Computed values

(101̄0) Ca₂Ag surface [P6̄2m], 21.2 Å slab by DFT-r2SCAN => γ_surf 0.57 J/m^2
(101̄0) Sr₃PdSn₃Bi₂ surface [P6̄2m], 14.1 Å slab by MACE-MPA-0 (machine-learned potential) => γ_surf 0.36 J/m^2